Simulation summary

Compound	Space group	Case	Theory	Remark	Result
NaMnCl₃ (sodium manganese chloride)	R-3, #148	-	GGA-PBEsol	-	lowest optical phonon at the zone centre (negative if imaginary) 79.96 cm⁻¹
Sc₅C₃N	P6₃mc, #186	-	PET-MAD-S 1.6 (machine-learned potential)	-	formation energy -0.9 eV/atom
W-Ru-Al compound WRu₄Al₃	I4/mmm, #139	-2.25% uniaxial strain along [100]	HSE	-	volume 13 Å³/atom
PbCl₂ (lead chloride)	P2₁/m, #11	+0.5% biaxial strain in the (100) plane	GGA-PBEsol	without LO-TO splitting	highest zone-center phonon 190 cm-1